Calculated properties

Q: What does DFT (r2SCAN) give for triclinic RhBi₂?
A: The twice the first moment of the Eliashberg function α²F(ω) in r2SCAN is 22 meV² and the α²F-weighted log-average phonon energy from r2SCAN is 8.7 meV.

Task: estimate the DFT (r2SCAN) result for ErPd₅As (P4/mmm, No. 123).
Answer: twice the first moment of the Eliashberg function α²F(ω) in r2SCAN 51 meV² and α²F-weighted log-average phonon energy from r2SCAN 13.0 meV